First-principles data

Compound & Symmetry & Case & Functional & Remark & Result \\
\hline
clean Si(100)-p(2×2) with buckled dimers & - & O atom (bonded to C, and to Si of the surface; O-C 1.20 Å, O-surface Si 1.95 Å) of intact adsorbed W(CO)6, coverage 0.85 per nm² & r2SCAN on r2SCAN+rVV10 geometries & at best metastable, as a reacted form is lower & Bader effective charge of oxygen in the ground state -1.34 e \\
wurtzite zinc oxide & P6$_3$mc, no. 186 & lithium interstitial (Li$_{\mathrm{i}}$), charge +1 & r²SCAN & - & q$_{Bader}$(O) averaged over 3 atoms 1.9 Å from the defect center -1.32 e; q$_{Bader}$(Zn) averaged over 3 atoms 2.4 Å from the defect center 1.25 e; q$_{Bader}$(Zn) averaged over 3 atoms 2.5 Å from the defect center 1.25 e; atoms-in-molecules (AIM) charge of one oxygen atom 2.5 Å from the defect's center -1.28 e; q$_{Bader}$(O) averaged over 2 atoms 2.6 Å from the defect center -1.28 e; q$_{Bader}$(O) averaged over 3 atoms 3.8 Å from the defect center -1.27 e \\
adsorbate-free Mo (110) facet & - & O atom (bonded to C, and to 2 Mo of the surface; one of 2 alike) of intact adsorbed Mo(CO)6, coverage 0.89 per nm² & r2SCAN on r2SCAN+rVV10 geometries & partly dissociated, with a bond stretched by over 18% & Bader effective charge of oxygen in the ground state -1.14 e; final-state partial charge on O from Bader analysis, including the charge of the core hole -0.76 e; Bader electrons gained by the adsorbate upon core-hole creation (overestimates the charge transfer) 0.81 \\
dried amorphous SiO2, with strained, exposed Si and 1.4 free OH per nm² & - & surface O atom (bonded to Si, and to Si of the adsorbate; 0.3 Å below the adsorbate-free surface's top heavy atom) beside reacted Si(OEt)4 (split into C6H15O3Si (on O) and C2H5O (on Si)), coverage 0.69 per nm² & r2SCAN on r2SCAN+rVV10 geometries & one small patch, and a learned potential made the glass; the surface is metastable, as it has a lower form; other products may be lower & Bader effective charge of oxygen in the ground state -1.62 e; final-state partial charge on O from Bader analysis, including the charge of the core hole -0.91 e \\